DFT results

With DFT-LDA, we obtain for polar orthorhombic (Pca21) Hf0.5Zr0.5O2 with uncompensated vacancies on 3.12% of the O sites (stress-free, one quasi-random Hf16Zr16O62 cell, single domain, axis 1 the long one and 3 along the polarization as counted from fluorite) (remark: not checked against measurements) an elastic constant C44 of 91 GPa, an elastic constant C55 of 98 GPa and an elastic constant C66 of 137 GPa. With RPBE at r²SCAN's lattice, we obtain for the V_O–H_i pair in corundum (aluminum oxide) (defect charge -3, C1 point symmetry) a bond length H-Al (the shortest at the defect) of 1.601 Å. With r2SCAN meta-GGA, we obtain for Cl substituting for Si at the coincidence interface of B20 CoSi(001) with Ta-terminated WC-type TaN(0001) (one solute atom per 1.54 nm², matched at 8:21 surface cells, rotated by 0°, TaN strained by -0.5% and -1.5%) (remark: this method missed its lab check; an idealized interface, with no sites tried inside the TaN; the host has moments that may be an artifact; the interface was relaxed in a higher electronic state; the conductor would break within itself first) a Rice-Wang change in the work of separation per solute atom (negative if embrittling) (solute on the CoSi fracture surface) of -3.16 eV and a change in the work of separation per area (solute on the CoSi fracture surface) of -0.33 J/m². With DFT (PBEsol), we obtain for migration of the N interstitial in IGZO in P2/m, No. 10 (with its cations ordered, path: the lowest for long-range travel along one line, charge -1) (remark: a rival form or path lies close; not checked against measurements) a migration volume (positive if pressure raises the barrier) of -0.3 Å³, a slope of the migration barrier with tensile biaxial strain in the (001) plane of 109 meV/% and a slope of the migration barrier with tensile strain under uniaxial stress along [100] of 20 meV/%. Calculations on the step NH3* + Br* → NH2* + HBr* on Mo(110) with a preadsorbed Br coverage of 3.6 nm⁻² (A = 1.12 nm²) with harmonic transition-state theory on rev-vdW-DF2 (remark: this method missed its lab check on clean surfaces' barriers) yield a log10 of the forward rate constant in s⁻¹ (200 °C, per site at unit coverages) of -5.3, a log10 of the forward rate constant in s⁻¹ (300 °C, per site at unit coverages) of -2.2, a log10 of the forward rate constant in s⁻¹ (400 °C, per site at unit coverages) of 0.0 and a log10 of the backward rate constant in s⁻¹ (300 °C, per site at unit coverages) of 10.0. With HSE06-D3(BJ)//r²SCAN+rVV10, we obtain for the etch step (*N)2SiF2 + HF(g) + NH3(g) → (*N)SiF3 + *NH + NH3(g) (HF breaking the Si-N back bond, with NH3 as the proton's relay; once the site has reacted with 1 HF; the site also has a dative bond to *NH2) on β-Si3N4(0001) with 6.0 OH and 6.0 NH per nm² (1.50 nm² cell) (remark: not checked against measurements; the surface is metastable, as it has a lower form) a reaction energy (from the separated reactants to the separated products) of -0.68 eV and a reaction energy (from the separated reactants to the adsorbed products, before desorption) of -1.30 eV. Calculations on the initial uptake of tricarbonyl(trimethylenemethane)ruthenium after the inhibitor 1,3-dimethylimidazol-2-ylidene (100 Pa; a layer with a one-molecule gap in each cell wherever it stays) on bare Ru(0001) versus methylated amorphous SiO2 (a model of SiOCH), with 2.8 Si-CH3 and 1.4 OH per nm² (precursor at 10 Pa) with transition-state theory on optB88-vdW//r²SCAN+rVV10 (no better than guessing on published processes) (remark: r2SCAN+rVV10 missed its lab check on sticking probabilities; first steps on ideal surfaces, not a film's selectivity; one patch of a glass that a learned potential made; the limits are for a further step that takes 1 s or no time; the slab may have a lower form; this approach missed its lab check on selectivity; uptake on Ru(0001) is rough; uptake on SiOCH may be too low) yield a lower limit of log10 of the uptake rate on Ru(0001) over that on SiOCH (250 °C) of 0.3, a lower limit of log10 of the uptake rate on Ru(0001) over that on SiOCH (350 °C) of 0.2, a upper limit of log10 of the uptake rate on Ru(0001) over that on SiOCH (250 °C) of 2.0 and a upper limit of log10 of the uptake rate on Ru(0001) over that on SiOCH (350 °C) of 3.7. With r²SCAN+rVV10, we obtain for the reaction GeCl2(g) → GeCl2* (addition to dangling bonds; the Ge atom bridges the two sites) at two bonded surface atoms (bare Ge and bare Ge) on otherwise H-covered Si(110) (1.25 nm² cell) (remark: not checked against measurements) a reaction energy (from the separated reactants to the product) of -1.10 eV. With PW6B95-D3(BJ)//ωB97X-D3(BJ), we obtain for the product complex of the vapor-phase ligand redistribution AlF3 + Al(CH3)2Cl → AlClF2 + Al(CH3)2F (multiplicity: singlet) (remark: not checked against measurements) an enthalpy at 298 K relative to the separated reactants of -200.2 kJ/mol. Calculations on Si segregant at the Σ11 (113)[1-10] STGB in fcc Al (solute coverage of one atom per 0.93 nm²) with DFT (PBEsol) (remark: only its sign in r2SCAN was checked against measurements) yield a Rice-Wang change in the work of separation per solute atom (negative if embrittling) (solute at its most stable site on either fracture surface) of -0.09 eV. With LAK on r²SCAN geometries, we obtain for an O atom (bonded to 1 Ga and 3 Zn; 2.90 Å from the defect) at interstitial H (charge +1; as a hydroxyl; nearest metals Zn at 2.5 Å, Zn at 2.5 Å, Zn at 2.5 Å, In at 2.6 Å and Zn at 3.1 Å) in amorphous indium gallium zinc oxide with an atomic ratio of In:Ga:Zn = 1:3:6 (remark: such values missed their lab check; a learned potential made the glass; the sign means little, as η is near 1) a quadrupole coupling C_Q of ¹⁷O of 1.47 MHz. Calculations on the reaction CHCNCH* → CHNC* + CH* on Ru(10-11) with optB88-vdW//rev-vdW-DF2 (remark: not checked against measurements) yield a reaction energy (each species adsorbed separately) of -0.78 eV.